Simulation summary

Q: What does G0W0@ωB97X-D3(BJ)//ωB97X-D3(BJ) give for gaseous GaCl2(NMe3) (name: dichloro(trimethylamine)gallium) (remark: not checked against measurements)?
A: The binding energy of occupied level 25 (counted from the highest, with levels of like energy grouped) is 26.2 eV and the binding energy of occupied level 26 (counted from the highest, with levels of like energy grouped) is 30.2 eV.